When [FeCl₃(OH)]2- in aqueous media (tetrahedral, quintet) is calculated with ωB97M-V/SMD//B3LYP-D4 with no outer waters, the intrinsic atomic orbital charge on Fe is 1.26 e, the mean intrinsic atomic orbital charge per Cl ligand is -0.82 e, the intrinsic atomic orbital charge on the hydroxide ligand is -0.79 e, the intrinsic atomic orbital charge on the most positive H is 0.368 e and the spin population on Fe is 3.72. When aqueous-phase [Fe(C₆H₅O₇)(H₂O)₃]− (octahedral, quintet, ligand bound by 1 alcohol OH and 2 carboxyl O, protonated at coordinated alcohol O; ligand, in any protonation state: citrate) is calculated with ωB97M-V/SMD//B3LYP-D4 with no outer waters, the intrinsic atomic orbital charge on Fe is 1.41 e, the intrinsic atomic orbital charge on the citrate ligand is -2.66 e, the mean intrinsic atomic orbital charge per water ligand is 0.08 e, the intrinsic atomic orbital charge on the most positive H is 0.433 e and the spin population on Fe is 3.77. We ran ωB97M-V/SMD//B3LYP-D4 with no outer waters on the monocation [Fe(CN)₂(H₂O)₄]⁺ in water solution (octahedral, sextet, ligand bound by 2 C; ligand, in any protonation state: cyanide) and found that its intrinsic atomic orbital charge on Fe is 1.88 e, its mean intrinsic atomic orbital charge per CN ligand is -0.71 e, its mean intrinsic atomic orbital charge per water ligand is 0.14 e, its intrinsic atomic orbital charge on the most positive H is 0.453 e and its spin population on Fe is 4.35. We ran ωB97M-V/SMD//B3LYP-D4 with no outer waters on aqueous [Fe(CN)6]³⁻ (octahedral, doublet, ligand bound by 6 C; ligand, in any protonation state: cyanide) (remark: a species' energy may be somewhat high, as it was relaxed in another filling of its open shell) and found that its intrinsic atomic orbital charge on Fe is 0.92 e, its mean intrinsic atomic orbital charge per CN ligand is -0.65 e and its spin population on Fe is 1.08. We ran ωB97M-V/SMD//B3LYP-D4 with no outer waters on [Fe(C₃H₄N₂)(H₂O)₅]2+ in water (octahedral, quintet, ligand bound by 1 ring N, protonated at ring N; ligand, in any protonation state: imidazole) and found that its intrinsic atomic orbital charge on Fe is 1.43 e, its intrinsic atomic orbital charge on the imidazole ligand is 0.14 e, its mean intrinsic atomic orbital charge per water ligand is 0.09 e, its intrinsic atomic orbital charge on the most positive H is 0.434 e and its spin population on Fe is 3.79. When aqueous [Fe(C4H4O5)(H2O)4]⁺ (octahedral, sextet, ligand bound by 1 alcohol O and 1 carboxyl O, protonated at carboxyl O; ligand, in any protonation state: L-malate) is calculated with ωB97M-V/SMD//B3LYP-D4 with no outer waters, the intrinsic atomic orbital charge on Fe is 1.87 e, the intrinsic atomic orbital charge on the L-malate ligand is -1.27 e, the mean intrinsic atomic orbital charge per water ligand is 0.10 e, the intrinsic atomic orbital charge on the most positive H is 0.445 e and the spin population on Fe is 4.27. We ran ωB97M-V/SMD//B3LYP-D4 with no outer waters on the monocation [Fe(H₂P₂O₇)(H₂O)₄]⁺ in water solution (octahedral, sextet, ligand bound by 2 phosphoryl O, protonated at phosphoryl O ×2; ligand, in any protonation state: pyrophosphate) and found that its intrinsic atomic orbital charge on Fe is 1.96 e, its intrinsic atomic orbital charge on the H2P2O7 ligand is -1.41 e, its mean intrinsic atomic orbital charge per water ligand is 0.11 e, its intrinsic atomic orbital charge on the most positive H is 0.452 e and its spin population on Fe is 4.37. We ran ωB97M-V/SMD//B3LYP-D4 with no outer waters on [Fe(C₆H₅N₃)(H₂O)₅]³⁺(aq) (octahedral, sextet, ligand bound by 1 ring N, protonated at ring N; ligand, in any protonation state: benzotriazole) and found that its intrinsic atomic orbital charge on Fe is 2.00 e, its intrinsic atomic orbital charge on the benzotriazole ligand is 0.22 e, its mean intrinsic atomic orbital charge per water ligand is 0.16 e, its intrinsic atomic orbital charge on the most positive H is 0.460 e and its spin population on Fe is 4.40. When the uncharged aqueous species [FeCl₂(H₂O)₄] (octahedrally coordinated, four unpaired electrons, S = 2) is calculated with ωB97M-V/SMD//B3LYP-D4 with no outer waters, the intrinsic atomic orbital charge on Fe is 1.35 e, the mean intrinsic atomic orbital charge per Cl ligand is -0.80 e, the mean intrinsic atomic orbital charge per water ligand is 0.06 e, the intrinsic atomic orbital charge on the most positive H is 0.427 e and the spin population on Fe is 3.77. We ran ωB97M-V/SMD//B3LYP-D4 with no outer waters on aqueous [Fe(NO3)(OH)(H2O)4]⁺ (octahedral, sextet, ligand bound by 1 O; ligand, in any protonation state: nitrate) (remark: a structure keeps a stray imaginary mode) and found that its intrinsic atomic orbital charge on Fe is 1.90 e, its intrinsic atomic orbital charge on the NO3 ligand is -0.78 e, its mean intrinsic atomic orbital charge per water ligand is 0.11 e, its intrinsic atomic orbital charge on the hydroxide ligand is -0.54 e, its intrinsic atomic orbital charge on the most positive H is 0.446 e and its spin population on Fe is 4.30. We ran ωB97M-V/SMD//B3LYP-D4 with no outer waters on the monocation [Fe(S₂O₃)(H₂O)₅]⁺ in water solution (octahedral, sextet, ligand bound by 1 S; ligand, in any protonation state: thiosulfate) and found that its intrinsic atomic orbital charge on Fe is 1.81 e, its intrinsic atomic orbital charge on the S2O3 ligand is -1.32 e, its mean intrinsic atomic orbital charge per water ligand is 0.10 e, its intrinsic atomic orbital charge on the most positive H is 0.449 e and its spin population on Fe is 4.26. We ran ωB97M-V/SMD//B3LYP-D4 with no outer waters on the uncharged aqueous species [FeF₃(H₂O)₃] (octahedral sextet, five unpaired electrons) and found that its intrinsic atomic orbital charge on Fe is 1.96 e, its mean intrinsic atomic orbital charge per F ligand is -0.75 e, its mean intrinsic atomic orbital charge per water ligand is 0.09 e, its intrinsic atomic orbital charge on the most positive H is 0.436 e and its spin population on Fe is 4.34. We ran ωB97M-V/SMD//B3LYP-D4 with no outer waters on [FeCl₅(H₂O)]2- in aqueous media (octahedral sextet, five unpaired electrons) and found that its intrinsic atomic orbital charge on Fe is 1.65 e, its mean intrinsic atomic orbital charge per Cl ligand is -0.74 e, its intrinsic atomic orbital charge on the water ligand is 0.03 e, its intrinsic atomic orbital charge on the most positive H is 0.407 e and its spin population on Fe is 4.20. When aqueous [Fe(SO3)(H2O)5]⁺ (octahedral, sextet, ligand bound by 1 O; ligand, in any protonation state: sulfite) is calculated with ωB97M-V/SMD//B3LYP-D4 with no outer waters, the intrinsic atomic orbital charge on Fe is 1.91 e, the intrinsic atomic orbital charge on the SO3 ligand is -1.35 e, the mean intrinsic atomic orbital charge per water ligand is 0.09 e, the intrinsic atomic orbital charge on the most positive H is 0.449 e and the spin population on Fe is 4.32. When aqueous [Fe(C7H6N2)(OH)(H2O)4]²⁺ (octahedral, sextet, ligand bound by 1 ring N, protonated at ring N; ligand, in any protonation state: benzimidazole) is calculated with ωB97M-V/SMD//B3LYP-D4 with no outer waters, the intrinsic atomic orbital charge on Fe is 1.89 e, the intrinsic atomic orbital charge on the benzimidazole ligand is 0.20 e, the mean intrinsic atomic orbital charge per water ligand is 0.12 e, the intrinsic atomic orbital charge on the hydroxide ligand is -0.55 e, the intrinsic atomic orbital charge on the most positive H is 0.444 e and the spin population on Fe is 4.30. We ran ωB97M-V/SMD//B3LYP-D4 with no outer waters on [Fe(NO₂)(H₂O)₅]2+ in water (pentagonal bipyramidal, sextet, ligand bound by 2 O; ligand, in any protonation state: nitrite) and found that its intrinsic atomic orbital charge on Fe is 1.92 e, its intrinsic atomic orbital charge on the NO2 ligand is -0.63 e, its mean intrinsic atomic orbital charge per water ligand is 0.14 e, its intrinsic atomic orbital charge on the most positive H is 0.457 e and its spin population on Fe is 4.36.